formula & symmetry & system & theory & remark & result \\
\hline
4H-Ge & - & +1.2% biaxial strain in the (11-20) plane & SCAN & - & energy relative to the unstrained cell 2.953 meV/atom; mean in-plane stress, positive in tension 1.809 GPa \\
NaAuH2 & #166 & - & PBEsol & - & shear modulus (Hill average) 7.19 GPa; Young's modulus (Hill average) 19.49 GPa; elastic constant C11 24.10 GPa; elastic constant C12 15.84 GPa; elastic constant C13 20.33 GPa \\
MgZnCd2Te4 & #8 & -1.5% biaxial strain in the (010) plane & DD-r2SCANH & - & calculated smallest direct gap 2.312 eV \\
RbBrF2 & #194 & +2.25% shear strain between [0001] and [1-100] & r²SCAN & without LO-TO splitting & highest zone-center phonon 503 cm⁻¹ \\
Zr3Hf2AlC2 & #156 & - & SevenNet-0 (machine-learned potential) & - & volume 18.1 Å³ per atom \\
Cu2HgSnTe4 & I-42m & +2.25% shear strain between [110] and [001] & MACE-MPA-0 (machine-learned potential) & without LO-TO splitting & highest zone-center phonon 166 cm⁻¹ \\
HfMoSi2C4 & #156 & +1% biaxial strain in the (0001) plane & HSE03 & - & volume 12.4 Å³ per atom \\
FeGa2O4 & #164 & - & r2SCAN+rVV10 & - & formation energy -1.82 eV per atom \\
Mo4RhPt3 & #38 & - & vdW-DF-cx & doubtful: it includes the strain energy of another functional's geometry & formation energy -0.33 eV per atom \\
BaSb2Te4 & #166 & - & r2SCAN+rVV10 & without LO-TO splitting & highest zone-center phonon 166 cm⁻¹ \\
ScFBrI & R3m & - & vdW-DF-C09 & - & lowest optical phonon at the zone centre (negative if imaginary) 84.90 cm⁻¹ \\
Al5As4Sb & #44 & - & r2SCAN+D3(BJ) & - & volume 23.8 Å³ per atom \\
Ir6Zn3ZrAl2 & #71 & +1.5% biaxial strain in the (100) plane & PBEsol & - & volume 14.3 Å³ per atom \\
HfTi3Si2C6 & P3m1 & -1.5% biaxial strain in the (0001) plane & r²SCAN & - & volume 12.4 Å³ per atom \\
LaYGa2Si2 & #164 & on the lattice of LaYGa2Al2 & PBEsol & - & mean distance to the nearest neighbour 2.717 Å; mean distance from the Si site to its 3 nearest neighbours 2.486 Å \\
Cu3TaSSe3 & #160 & - & PET-MAD-S 1.6+D3(BJ) (machine-learned potential) & - & formation energy -0.60 eV per atom \\
AlPSSe3 & #1 & - & r2SCANh & - & calculated smallest direct gap 2.706 eV \\
Ta2W3Mn & #166 & on the lattice of Ta2V3Mn & WC & - & density of states within about 0.2 eV of the Fermi level 1.212 states/eV per atom \\
Lu2NO & #166 & - & BEEF-vdW & - & formation energy -2.30 eV per atom \\
Ca2Au2PSb & P3m1 & at 4 GPa & HSE06 & - & lowest optical phonon at the zone centre (negative if imaginary) 57.54 cm⁻¹ \\
In7P5Sb2 & #160 & - & PET-MAD-S 1.6 (machine-learned potential) & - & formation energy -0.29 eV per atom \\
ZnN6 & C2 & - & optB88-vdW & - & calculated band gap 3.07 eV \\
Cs2PtP2 & #63 & - & SCAN+rVV10 & - & volume 31.3 Å³ per atom \\
YW2B6 & #191 & - & PBEsol & - & formation energy -0.36 eV per atom \\